Calculated properties

Task: estimate the PBEsol ΔSCF on HSE06 geometries result for an O atom (bonded to 3 Hf at 1.99 to 2.12 Å; 1.2 Å into the amorphous HfO2 from the interface) in a stack of amorphous HfO2 on amorphous SiO2 (model 2) (remark: atoms' shifts narrowly missed their lab check; one small model of the interface).
Answer: O 1s CLS vs. mean BE inside a-HfO<sub>2</sub> 0.10 eV, initial-state contribution to the O 1s core-level shift relative to the mean line inside the amorphous HfO<sub>2</sub> -0.08 eV and O 1s final-state shift vs. the mean BE inside the a-HfO<sub>2</sub> layer 0.18 eV

Task: estimate the HSE06 ΔSCF on r2SCAN geometries result for Ga on In's site next to interstitial F in bixbyite In2O3 (Ia-3) (charge -1, on the In site with 6 O at 2.18 Å, atom: O with 1 Ga at 1.92 Å, 3 In at 2.18 to 2.37 Å and 1 F at 2.47 Å, 1.9 Å from the defect) (remark: such values missed their lab check).
Answer: O 1s core-electron binding energy shift (ΔCEBE) relative to the pristine lattice -0.79 eV

Task: estimate the HSE06 ΔSCF on r2SCAN geometries result for an O atom (neighbours Ga at 1.84 Å (which has 4 O), Ga at 1.88 Å (5 O), In at 2.17 Å (5 O)) in amorphous phase of In-Ga-Zn-O with 1:3:2 cation stoichiometry (defect-free, quenched sample 7) (remark: not checked against measurements; a learned potential made the glass).
Answer: O 1s chemical shift in binding energy, referenced to the average of all O sites in the defect-free film 0.30 eV

Task: estimate the r2SCAN ΔSCF on r2SCAN+rVV10 geometries result for an O atom (bonded to C, and to Si and Ti of the surface) of intact adsorbed HCOOH on TiSi<sub>2</sub>(001) (Strukturbericht C54, clean surface) (coverage 0.64 per nm²) (remark: not checked against measurements; the thin slab distorts; the surface is metastable, as it has a lower form).
Answer: O 1s BE shift (after adding the work function of the surface without adsorbates, reference: O attached to C in HCOOH vapor) -2.96 eV, initial-state part of BE(O 1s) + Φ(adsorbate-free surface) − BE(1s of C-bonded O in HCOOH gas) 0.88 eV and O 1s final-state shift (screening part only) vs. C-bonded O in HCOOH(g), after adding the adsorbate-free surface work function -3.84 eV

Q: What does r2SCAN ΔSCF give for an O atom (neighbours Ga at 1.84 Å (which has 4 O), Zn at 2.06 Å (5 O), Zn at 2.08 Å (5 O), Zn at 2.15 Å (4 O)) in amorphous phase of In-Ga-Zn-O with 1:1:2 cation stoichiometry (defect-free, quenched sample 3) (remark: not checked against measurements; a learned potential made the glass)?
A: The O 1s chemical shift in binding energy, referenced to the average of all O sites in the defect-free film is 0.04 eV.

Q: What does HSE06 ΔSCF on r2SCAN geometries give for the O atom (of those within 4 Å) whose 1s level changes most at an O vacancy holding one H (charge -1; with two electrons trapped on metals) in amorphous Ga-Zn oxide (Ga:Zn = 2:1) (remark: not checked against measurements; a learned potential made the glass; without the cell's charged background, about 0.2 eV higher per unit of positive charge; some sites include a lasting rearrangement of the glass; most sites are probably less stable than at charge +1)?
A: The average O 1s binding energy shift of 6 sites with respect to the O average in the defect-free film is -0.40 eV, the ΔBE(O 1s) relative to the O mean in the defect-free film (min of 6 sites) is -1.03 eV and the shift in O 1s core-electron binding energy (ΔCEBE) from the O average of the film without defects, maximum of 6 sites is 0.64 eV.

Task: estimate the LAK ΔSCF on r2SCAN geometries result for an O atom (neighbours Zn at 1.90 Å (which has 4 O), Zn at 1.91 Å (3 O), In at 2.03 Å (6 O); 2.78 Å from the defect) at interstitial H (charge -1; as H on metal; nearest metals Zn at 1.7 Å, In at 1.9 Å, In at 3.4 Å, Zn at 3.5 Å and Ga at 3.5 Å) in low-density amorphous InGaZnO<sub>4</sub> (4.75 g/cm³) (remark: not checked against measurements; a learned potential made the glass; usually not the lowest form at this charge; includes a lasting rearrangement of the glass; without the cell's charged background, about 0.2 eV higher per unit of positive charge).
Answer: O 1s chemical shift in binding energy, referenced to the average of all O sites in the defect-free film -1.30 eV

Task: estimate the r2SCAN ΔSCF on HSE06 geometries result for the mean line of the regular O atoms inside the amorphous SiO2 in a stack of a-SiO<sub>2</sub>/β-Ga<sub>2</sub>O<sub>3</sub>(010) (remark: one small model of the interface; includes this model's interface dipole).
Answer: O 1s CLS vs. the average BE in the β-Ga<sub>2</sub>O<sub>3</sub> interior 1.05 eV

Q: What does r2SCAN ΔSCF on HSE06 geometries give for an O atom (bonded to 3 Al at 1.77 to 1.89 Å; 4.1 Å into the amorphous Al2O3 from the interface) in a stack of amorphous Al2O3 on amorphous Si3N4 (remark: atoms' shifts narrowly missed their lab check; one small model of the interface)?
A: The O 1s CLS vs. mean BE inside a-Al<sub>2</sub>O<sub>3</sub> is 0.07 eV.

Q: What does PBEsol ΔSCF on r2SCAN geometries give for the H<sub>i</sub>-Al<sub>Zr</sub> complex in HfZrO<sub>4</sub> (hafnium zirconate) (Pc, #7) (polar orthorhombic phase, Hf and Zr in alternate (001) planes, charge 0, atom: O with 2 Hf at 2.04 to 2.15 Å and 1 Zr at 2.05 Å, 1.8 Å from the defect) (remark: such values missed their lab check)?
A: The oxygen 1s core-electron binding energy minus its value at the same site in the defect-free lattice is -0.39 eV and the O 1s core-level shift with respect to the site-averaged pristine bulk value is -0.16 eV.

Task: estimate the HSE06 ΔSCF result for an O atom (bonded to 2 Si at 1.72 to 1.74 Å and 1 Hf at 2.24 Å; at the interface) in a stack of HfO<sub>2</sub> film on the Si(001) substrate (remark: atoms' shifts narrowly missed their lab check; one small model of the interface).
Answer: O 1s CLS vs. mean BE inside a-HfO<sub>2</sub> 1.79 eV

Q: What does r2SCAN ΔSCF give for an O atom (neighbours Ga at 1.87 Å (which has 4 O), Ga at 1.94 Å (5 O), In at 2.23 Å (7 O), In at 2.29 Å (6 O)) in amorphous In-Ga oxide (In:Ga = 1:1) (defect-free, quenched sample 4) (remark: not checked against measurements; a learned potential made the glass)?
A: The O 1s chemical shift in binding energy, referenced to the average of all O sites in the defect-free film is 1.01 eV.

Q: What does HSE06 ΔSCF give for an O atom (bonded to 4 Al at 1.79 to 2.06 Å; 4.5 Å from the defect's centre; 4.1 Å into the amorphous Al2O3 from the interface) at an O vacancy (charge 0; 3.1 Å into the amorphous Al2O3 from the interface) in a stack of a-ZrO<sub>2</sub> on a-Al<sub>2</sub>O<sub>3</sub> (remark: atoms' shifts narrowly missed their lab check; one small model of the interface; includes a wider rearrangement of the stack; includes this model's interface dipole)?
A: The E<sub>B</sub> − ⟨E<sub>B</sub>⟩ for O 1s (average taken inside the amorphous ZrO<sub>2</sub> without the defect) is 2.00 eV.

Task: estimate the r2SCAN ΔSCF result for an O atom (neighbours In at 2.15 Å (which has 5 O), In at 2.19 Å (5 O), In at 2.23 Å (5 O), In at 2.62 Å (5 O); 1.94 Å from the defect) at an O vacancy (charge 0; the missing O was bonded to 4 In; nearest metals In at 2.0 Å, In at 2.1 Å, In at 2.3 Å, In at 2.4 Å and In at 3.5 Å) in a-In-Zn-O (cation ratio In:Zn = 5:1) (remark: not checked against measurements; a learned potential made the glass; it may ionize in a larger cell).
Answer: O 1s chemical shift in binding energy, referenced to the average of all O sites in the defect-free film 0.18 eV

Q: What does r2SCAN ΔSCF on r2SCAN+rVV10 geometries give for an O atom (bonded to H and C, and to 2 Mo of the surface) of intact adsorbed BuOH on Mo(110)-(2×1)-O (θ = 1/2, 3-fold hollow sites) (coverage 0.89 per nm²) (remark: not checked against measurements)?
A: The core-level O 1s binding-energy shift (relative to O bonded to H and C in gaseous BuOH, after adding the adsorbate-free surface's work function) is 0.09 eV, the initial-state part of the O 1s shift (relative to O bonded to H and C in gaseous BuOH, after adding the adsorbate-free surface's work function) is 3.21 eV and the final-state (screening) part of the O 1s shift (relative to O bonded to H and C in gaseous BuOH, after adding the adsorbate-free surface's work function) is -3.12 eV.

Task: estimate the r2SCAN ΔSCF on r2SCAN+rVV10 geometries result for an O atom (bonded to H and C, and to Si of the surface) of intact adsorbed MeOH on clean Si<sub>0.5</sub>Ge<sub>0.5</sub>(100)-p(2×2) with buckled dimers (coverage 0.82 per nm²) (remark: not checked against measurements; one random arrangement of the alloy; less sure, as electrons probably drifted into a level that the hole pulls down).
Answer: O 1s core-electron binding energy shift (ΔCEBE) relative to O bonded to H and C in an isolated methanol molecule 0.62 eV and final-state (screening) part of the O 1s shift (relative to O bonded to H and C in gaseous MeOH) -3.16 eV